Calculated properties

SevenNet-0 (machine-learned potential) predicts that Ga2AlAs3 (space group C222) has a bulk modulus B<sub>0</sub> of 61 GPa.
DFT-LDA gives Ti<sub>2</sub>SeS (space group Pmm2, No. 25) a cell volume per atom of 15.1 Å3/atom.
DFT (PBE) gives Nb<sub>2</sub>LiRbO<sub>6</sub> (space group R3, No. 146) an E<sub>form</sub> of -2.57 eV/atom.
DFT (PBEsol) gives ZnMgO<sub>2</sub> (space group Pm, No. 6) (applied [001]–[010] shear of +2.25%) a total (electronic + ionic) dielectric constant of 7.6.
DFT (PBEsol) gives IrRu<sub>4</sub>W (space group Amm2, No. 38) (-3.6% [100] uniaxial strain) a computed band gap E<sub>g</sub> of 0.00 eV.
PBE+D3(BJ) gives SrNa<sub>4</sub>Se<sub>2</sub>F<sub>2</sub> (space group P4/mmm, No. 123) a CBM effective mass of 0.42 m_e.
PET-OMAD-S (machine-learned potential) gives AlAg (space group R-3m, No. 166) (under biaxial strain of +1.2% in the (0001) plane) a cell volume per atom of 16.4 Å3/atom.
DFT (PBE) predicts that TiMg<sub>2</sub>SiO<sub>6</sub> (space group R3, No. 146) has a CBM effective mass of 2.11 m_e.